When lithium palladium hydride (Li<sub>2</sub>Pd<sub>2</sub>H) (P4/mmm, No. 123) is calculated with r2SCAN+rVV10, the net magnetic moment μ is 0.00 μB per atom.
We ran DFT-r2SCAN on the (0001) facet of Sm-Au-Pb compound SmAuPb (P6<sub>3</sub>/mmc, No. 194) (remark: perhaps lowered by a distortion) and found that its surface energy is 0.72 J m-2.
We ran HSE06+D3 on Sn<sub>4</sub>GeTe<sub>4</sub>Se (R3m, No. 160) and found that its heat of formation is -0.28 eV atom⁻¹.
We ran DFT-r2SCAN on zinc chromium tantalum oxide (Zn<sub>8</sub>CrTa<sub>7</sub>O<sub>28</sub>) (P1, No. 1) and found that its heat of formation is -2.47 eV atom⁻¹.
We ran r2SCAN, against HSE06's band edges on interstitial Se in Sr2Zr7O16 (R-3) and found that its depth of the donor charge transition level from the CBM is 3.23 eV, its acceptor ionization energy is 3.09 eV and its depth of the defect's deepest level from the nearer band edge is 2.57 eV.
We ran DFT-r2SCAN on the (150) surface of Ca2Pt4Al3 (Cmce) and found that its E<sub>vac</sub> − E<sub>F</sub> is 3.73 eV.
When Cu3PSe3S (Cm) is calculated with r2SCAN+rVV10, the shear modulus of elasticity is 31 GPa and the Young's modulus E is 83 GPa.
When the Ru-Cu-Be compound RuCuBe<sub>2</sub> (P4/mmm, No. 123) is calculated with DFT-r2SCAN, the current spin polarisation (positive for majority spin) is 0.00 %, the min. plasma freq. over all directions is 4.84 eV, the free-carrier plasma frequency along the direction where it is highest is 6.35 eV, the resistivity–MFP product is 9.8 10⁻¹⁶ Ω m², the resistivity–mean free path product along the most favorable axis is 8.3 10⁻¹⁶ Ω m² and the product of bulk resistivity and mean free path along the least favourable axis is 14.9 10⁻¹⁶ Ω m².
When a neutral oxygen monovacancy in orthorhombic Gd<sub>2</sub>TiO<sub>5</sub> is calculated with DFT-r2SCAN, the net moment change per monovacancy (ΔM<sub>vac</sub>) is 0.00 Bohr magnetons.
When the (0001) facet of Er-Ni-Be compound Er<sub>3</sub>Ni<sub>7</sub>Be<sub>2</sub> (R-3m, No. 166) (spin-unpolarized) is calculated with DFT-r2SCAN, the E<sub>vac</sub> − E<sub>F</sub> is 3.33 eV.
When Lu<sub>2</sub>Mo<sub>3</sub>O<sub>12</sub> (lutetium molybdate) (Pbcn, No. 60) is calculated with PBE0, the atomic volume is 20.2 Å^3/atom.
When the (10-12) facet of Mn-Co-Al compound Mn<sub>2</sub>Co<sub>3</sub>Al (P-3m1, No. 164) (slab: large) is calculated with RPBE, the adsorption energy of atomic carbon at the GGA-RPBE level is 1.07 eV, the adsorption energy of atomic oxygen at the GGA-RPBE level is -1.04 eV and the RPBE adsorption energy difference E<sub>ads</sub>(C) − E<sub>ads</sub>(O) is 2.104 eV.
When Cs2TiTe3O12 (R-3m) is calculated with a fit to the RPA's screening (on r2SCAN's bands), the inverse screening radius is 1.35 Å⁻¹.
We ran DFT-r2SCAN on the (110) facet of Ni-In-Al compound Ni<sub>5</sub>InAl<sub>2</sub> (Cmmm, No. 65) (spin-unpolarized) and found that its surface energy is 1.64 J m-2.
We ran r2SCAN+rVV10 on the (010) facet of magnesium zinc oxide (MgZn<sub>2</sub>O<sub>3</sub>) (Cmc2<sub>1</sub>, No. 36) and found that its surface energy is 1.39 J m-2.
We ran r2SCAN+rVV10 on the Rb-Cu-In compound RbCu<sub>2</sub>In<sub>9</sub> (P6/mmm, No. 191) and found that its atomic volume is 25.1 Å^3/atom.
When the (011) surface of Li2PdO2 (Immm) is calculated with DFT-r2SCAN, the valence band maximum below the vacuum level is 3.86 eV.
When the (110) surface of Ga2Si2O7 (C2/m) is calculated with DFT-r2SCAN, the surface energy is 0.67 J m-2.
We ran DFT-r2SCAN on Ce2CuGe (Pmn21) and found that its calculated electronic band gap is 0.00 eV.
When holmium cobalt oxide (Ho<sub>3</sub>CoO<sub>6</sub>) (Cmc2<sub>1</sub>, No. 36) is calculated with r2SCAN+U, the atomic volume is 13.0 Å^3/atom.
We ran r2SCAN+rVV10 on the Mg-Rh compound Mg<sub>5</sub>Rh<sub>3</sub> (P4/mmm, No. 123) and found that its net magnetic moment μ is 0.00 μB per atom.
When lithium silver gallium sulfide (LiAg<sub>3</sub>Ga<sub>20</sub>S<sub>32</sub>) (I-42m, No. 121) is calculated with DFT-HSE06, the net magnetic moment μ is 0.00 μB per atom.
We ran DFT-r2SCAN on Zr<sub>3</sub>GeO (Cmcm, No. 63) and found that its shear modulus of elasticity is 82 GPa and its Young's modulus E is 211 GPa.
When aluminum iridium oxide (Al<sub>2</sub>IrO<sub>6</sub>) (P321, No. 150) is calculated with DFT-r2SCAN, the atomic volume is 9.4 Å^3/atom.